r2SCAN+rVV10 gives Pb2GeCl6 (R-3m) a K0 of 19 GPa.
revTPSS gives monoclinic ordered Mg2Si0.75Ge0.25O4 (#6) a median optical transition energy E_med of 11.94 eV.
HSE06 predicts that tetragonal Sc4In3N7 (#139) has a theoretical Eg^dir of 1.672 eV.
PBEsol predicts that trigonal Rb2RuF6 (#164) has a total magnetic moment per atom of 0.22 μ_B/atom.
HSE06 predicts that trigonal Ga2AlN2P (#156) (at 5 GPa) has a density of states N(E) averaged over approximately EF ± 0.2 eV of 0.034 states/eV per atom.
HSE06 predicts that monoclinic Mg2Sb2O7 (#12) has a cell volume per atom of 13.7 Å³/atom.
LDA gives ZrSnPtS6 (P3m1) (remark: doubtful: it includes the strain energy of another functional's geometry) an enthalpy of formation of -0.90 eV per atom.
MS1 gives Y2MgAl (P4/mmm) a density of states N(E) averaged over approximately EF ± 0.2 eV of 0.554 states/eV per atom and an average electron speed at the Fermi level of 3.472 10⁵ m/s.
HSE06+D3(BJ) predicts that triclinic Sb2S7 (#2) (-1% biaxial strain in the (001) plane) has a theoretical Eg^dir of 1.958 eV.
HSE06+D3 gives monoclinic C2H8N2 (#14) a theoretical bandgap of 5.78 eV.
vdW-DF-cx predicts that trigonal ordered VS1.5Se0.5 (#156) (remark: doubtful: it includes the strain energy of another functional's geometry) has an enthalpy of formation of -1.01 eV per atom.
MACE-MPA-0+D3(BJ) (machine-learned potential) gives rock-salt YN (Fm-3m) (-1.6% biaxial strain in the (110) plane) a minimum optical phonon frequency ω_min at the Γ point (imaginary modes negative) of 229.6 1/cm.
PET-OMat-S (machine-learned potential) predicts that Cr3W2 (C2/m) has a cell volume per atom of 13.6 Å³/atom.
r²SCAN gives tetragonal CaWMnP2 (#119) (+1% uniaxial strain along [100]) a density of states N(E) averaged over approximately EF ± 0.2 eV of 0.527 states/eV per atom, a spin polarization near EF of 2.59 % and a largest single-site spin moment (m_max) of 3.196 μB.
SOGGA11 gives orthorhombic Sr2ZnPBi (#36) an enthalpy of formation of -0.90 eV per atom.
r²SCAN predicts that orthorhombic ZrTiIr (#74) (-1% biaxial strain in the (001) plane) has a cell volume per atom of 17.4 Å³/atom.